Simulation summary

At the HSE level, interstitial O in a non-crystalline In-Ga-Zn mixed oxide (In:Ga:Zn = 3:1:2 by moles of metal) (remark: a learned potential made the glass; not checked against measurements, and a related check on crystals missed) shows a standard deviation over sites of the (0/-2) transition level above the valence band maximum of 0.14 eV.